## ordered PbSe₁.₅S₀.₅ (No. 42)
DFT-LDA results
remark: doubtful: the cell and its end members may not have kept one structure
ΔH_mix relative to PbSe₂ (I4/mcm) and PbS₂ (I4/mcm): 15.88 meV per atom

## PbSeS (No. 46)
ωB97X results
remark: doubtful: the cell and its end members may not have kept one structure
ΔH_mix relative to PbSe₂ (I4/mcm) and PbS₂ (I4/mcm): 15.02 meV per atom